First-principles data

tetragonal YNi₂Zn₄ (I4/mmm) by r2SCAN+rVV10 => volume 14 Å³/atom